First-principles data

Within PBEsol on r2SCAN geometries, interstitially incorporated Re in amorphous Ta50Si20N30 (seeded in the largest open-volume sites and relaxed, site-averaged) (remark: the same calculation in r2SCAN missed its lab check; a learned potential made the glass; single hops understate the barrier to diffusion) is found to have a barrier of the easiest single hop of 1.17 eV.

an extra B atom in amorphous Cu50Ta50 (relaxed from the largest voids, mean over sites) was studied in RPBE on r2SCAN geometries (remark: the same calculation in r2SCAN missed its lab check; a learned potential made the glass; single hops understate the barrier to diffusion), where its barrier of the easiest single hop equals 0.82 eV.

interstitially incorporated Li in amorphous Ta50C25N25 (seeded in the largest open-volume sites and relaxed, site-averaged) was studied in r²SCAN (remark: this method missed its lab check; a learned potential made the glass; other atoms move most in some hops; the glass settled further at some sites; single hops understate the barrier to diffusion), where its barrier of the easiest single hop equals 1.81 eV and its solution energy at the easiest hop's saddle (against bulk Li) equals 1.28 eV.

Within PBEsol on r2SCAN geometries, interstitially incorporated Nb in amorphous Ti38B25N37 (seeded in the largest open-volume sites and relaxed, site-averaged) (remark: the same calculation in r2SCAN missed its lab check; a learned potential made the glass; the glass settled further at some sites; single hops understate the barrier to diffusion) is found to have a barrier of the easiest single hop of 2.24 eV and a solution energy at the easiest hop's saddle (against bulk Nb) of 1.32 eV.